Computed values

GdCrTeO6 (P-31c, no. 163) was studied in r2SCAN+U, where its mean on-site interatomic force constant (IFC) for Gd equals 171 N/m, its mean on-site interatomic force constant (IFC) for Cr equals 397 N/m, its mean on-site interatomic force constant (IFC) for Te equals 747 N/m and its mean on-site interatomic force constant (IFC) for O equals 234 N/m.
Na4ScSbO6 (C2, no. 5) was studied in DFT-r2SCAN, where its mean on-site interatomic force constant (IFC) for Na equals 74 N/m, its mean on-site interatomic force constant (IFC) for Sc equals 256 N/m, its mean on-site interatomic force constant (IFC) for Sb equals 560 N/m and its mean on-site interatomic force constant (IFC) for O equals 184 N/m.
Within DFT-r2SCAN, ScHfTaO6 (P42nm) is found to have a mean on-site interatomic force constant (IFC) for Sc of 235 N/m, a mean on-site interatomic force constant (IFC) for Hf of 344 N/m, a mean on-site interatomic force constant (IFC) for Ta of 454 N/m and a mean on-site interatomic force constant (IFC) for O of 218 N/m.
RbH2PO2 (Pnma, no. 62) was studied in DFT-r2SCAN, where its mean on-site interatomic force constant (IFC) for Rb equals 38 N/m, its mean on-site interatomic force constant (IFC) for H equals 140 N/m, its mean on-site interatomic force constant (IFC) for P equals 919 N/m and its mean on-site interatomic force constant (IFC) for O equals 330 N/m.
K2Cu2GeS4 (P2/c, no. 13) was studied in DFT-r2SCAN, where its mean on-site interatomic force constant (IFC) for K equals 27 N/m, its mean on-site interatomic force constant (IFC) for Cu equals 47 N/m, its mean on-site interatomic force constant (IFC) for Ge equals 243 N/m and its mean on-site interatomic force constant (IFC) for S equals 120 N/m.
SrGe7P12 (R-3) was studied in DFT-r2SCAN, where its mean on-site interatomic force constant (IFC) for Sr equals 12 N/m, its mean on-site interatomic force constant (IFC) for Ge equals 207 N/m and its mean on-site interatomic force constant (IFC) for P equals 175 N/m.
Within DFT-r2SCAN, YNiGa4 (Cmcm) is found to have a mean on-site interatomic force constant (IFC) for Y of 108 N/m, a mean on-site interatomic force constant (IFC) for Ni of 146 N/m and a mean on-site interatomic force constant (IFC) for Ga of 98 N/m.
Within DFT-r2SCAN, LiB(OH)4 (Pbca) is found to have a mean on-site interatomic force constant (IFC) for Li of 81 N/m, a mean on-site interatomic force constant (IFC) for H of 263 N/m, a mean on-site interatomic force constant (IFC) for B of 542 N/m and a mean on-site interatomic force constant (IFC) for O of 471 N/m.
Within DFT-r2SCAN, LaPtGa (Pnma, no. 62) is found to have a mean on-site interatomic force constant (IFC) for La of 95 N/m, a mean on-site interatomic force constant (IFC) for Pt of 76 N/m and a mean on-site interatomic force constant (IFC) for Ga of 89 N/m.
Within DFT-r2SCAN, TaW7 (Im-3m, no. 229) is found to have a mean on-site interatomic force constant (IFC) for Ta of 329 N/m and a mean on-site interatomic force constant (IFC) for W of 305 N/m.
Within DFT-r2SCAN, half-Heusler YPdBi (F-43m) is found to have a mean on-site interatomic force constant (IFC) for Y of 111 N/m, a mean on-site interatomic force constant (IFC) for Pd of 88 N/m and a mean on-site interatomic force constant (IFC) for Bi of 119 N/m.
Dy2NiMnO6 (P21/c) was studied in r2SCAN+U, where its mean on-site interatomic force constant (IFC) for Dy equals 228 N/m, its mean on-site interatomic force constant (IFC) for Ni equals 223 N/m, its mean on-site interatomic force constant (IFC) for Mn equals 472 N/m and its mean on-site interatomic force constant (IFC) for O equals 201 N/m.
Within DFT-r2SCAN, Ag2SiF6 (C2/m, no. 12) is found to have a mean on-site interatomic force constant (IFC) for Ag of 49 N/m, a mean on-site interatomic force constant (IFC) for Si of 604 N/m and a mean on-site interatomic force constant (IFC) for F of 174 N/m.
Within DFT-r2SCAN, CsCOF3 (P21/c) is found to have a mean on-site interatomic force constant (IFC) for Cs of 32 N/m, a mean on-site interatomic force constant (IFC) for C of 726 N/m, a mean on-site interatomic force constant (IFC) for O of 479 N/m and a mean on-site interatomic force constant (IFC) for F of 193 N/m.
Within r2SCAN+U, Ba5Sm8Mn4O21 (I4/m, no. 87) is found to have a mean on-site interatomic force constant (IFC) for Ba of 83 N/m, a mean on-site interatomic force constant (IFC) for Sm of 243 N/m, a mean on-site interatomic force constant (IFC) for Mn of 184 N/m and a mean on-site interatomic force constant (IFC) for O of 130 N/m.
SrZrSi3O9 (P-6c2, no. 188) was studied in DFT-r2SCAN, where its mean on-site interatomic force constant (IFC) for Sr equals 72 N/m, its mean on-site interatomic force constant (IFC) for Zr equals 388 N/m, its mean on-site interatomic force constant (IFC) for Si equals 758 N/m and its mean on-site interatomic force constant (IFC) for O equals 330 N/m.
Within r2SCAN+rVV10, ordered W0.5Mo0.5Te0.5Se1.5 (P-6m2, no. 187) is found to have a mean on-site interatomic force constant (IFC) for W of 348 N/m, a mean on-site interatomic force constant (IFC) for Mo of 316 N/m, a mean on-site interatomic force constant (IFC) for Te of 182 N/m and a mean on-site interatomic force constant (IFC) for Se of 192 N/m.
Th2S3-type Ti2O3 was studied in r2SCAN+U, where its mean on-site interatomic force constant (IFC) for Ti equals 269 N/m and its mean on-site interatomic force constant (IFC) for O equals 217 N/m.
La2WO6 (P2_12_12_1, no. 19) was studied in DFT-r2SCAN, where its mean on-site interatomic force constant (IFC) for La equals 186 N/m, its mean on-site interatomic force constant (IFC) for W equals 617 N/m and its mean on-site interatomic force constant (IFC) for O equals 195 N/m.
K2Na(CO3)(HCO3)·2H2O (Pnma, no. 62) was studied in r2SCAN+rVV10, where its mean on-site interatomic force constant (IFC) for K equals 45 N/m, its mean on-site interatomic force constant (IFC) for Na equals 63 N/m, its mean on-site interatomic force constant (IFC) for H equals 238 N/m, its mean on-site interatomic force constant (IFC) for C equals 900 N/m and its mean on-site interatomic force constant (IFC) for O equals 436 N/m.
Within r2SCAN+rVV10, Rb2LuScS4 (P-3m1) is found to have a mean on-site interatomic force constant (IFC) for Rb of 44 N/m, a mean on-site interatomic force constant (IFC) for Lu of 149 N/m, a mean on-site interatomic force constant (IFC) for Sc of 117 N/m and a mean on-site interatomic force constant (IFC) for S of 104 N/m.
Within DFT-r2SCAN, Ca3SiO5 (P63mc) is found to have a mean on-site interatomic force constant (IFC) for Ca of 145 N/m, a mean on-site interatomic force constant (IFC) for Si of 718 N/m and a mean on-site interatomic force constant (IFC) for O of 237 N/m.
Magnéli phase V5O9 (P-1) was studied in r2SCAN+U, where its mean on-site interatomic force constant (IFC) for V equals 318 N/m and its mean on-site interatomic force constant (IFC) for O equals 188 N/m.
Within DFT-r2SCAN, Ag3Bi3SnS8 (R-3m) is found to have a mean on-site interatomic force constant (IFC) for Ag of 31 N/m, a mean on-site interatomic force constant (IFC) for Bi of 89 N/m, a mean on-site interatomic force constant (IFC) for Sn of 152 N/m and a mean on-site interatomic force constant (IFC) for S of 78 N/m.
Within DFT-r2SCAN, SrSnSi3O9 (P-6c2, no. 188) is found to have a mean on-site interatomic force constant (IFC) for Sr of 71 N/m, a mean on-site interatomic force constant (IFC) for Sn of 465 N/m, a mean on-site interatomic force constant (IFC) for Si of 763 N/m and a mean on-site interatomic force constant (IFC) for O of 341 N/m.
spinel Ni2GeO4 was studied in r2SCAN+U, where its mean on-site interatomic force constant (IFC) for Ni equals 224 N/m, its mean on-site interatomic force constant (IFC) for Ge equals 513 N/m and its mean on-site interatomic force constant (IFC) for O equals 245 N/m.
Within DFT-r2SCAN, NaYRuH6 (F-43m) is found to have a mean on-site interatomic force constant (IFC) for Na of 57 N/m, a mean on-site interatomic force constant (IFC) for Y of 133 N/m, a mean on-site interatomic force constant (IFC) for Ru of 502 N/m and a mean on-site interatomic force constant (IFC) for H of 85 N/m.
Within DFT-r2SCAN, Ba2Cu(PO4)2 (C2/m) is found to have a mean on-site interatomic force constant (IFC) for Ba of 105 N/m, a mean on-site interatomic force constant (IFC) for Cu of 227 N/m, a mean on-site interatomic force constant (IFC) for P of 991 N/m and a mean on-site interatomic force constant (IFC) for O of 319 N/m.
BaMoO3 (C222_1, no. 20) was studied in r2SCAN+U, where its mean on-site interatomic force constant (IFC) for Ba equals 77 N/m, its mean on-site interatomic force constant (IFC) for Mo equals 410 N/m and its mean on-site interatomic force constant (IFC) for O equals 169 N/m.
Within r2SCAN+rVV10, SiF4 (I-43m, no. 217) is found to have a mean on-site interatomic force constant (IFC) for Si of 899 N/m and a mean on-site interatomic force constant (IFC) for F of 247 N/m.
L12 Cu3Al was studied in DFT-r2SCAN, where its mean on-site interatomic force constant (IFC) for Cu equals 106 N/m and its mean on-site interatomic force constant (IFC) for Al equals 124 N/m.
Within DFT-r2SCAN, Nb2GaC MAX phase (P6_3/mmc, no. 194) is found to have a mean on-site interatomic force constant (IFC) for Nb of 272 N/m, a mean on-site interatomic force constant (IFC) for Ga of 98 N/m and a mean on-site interatomic force constant (IFC) for C of 254 N/m.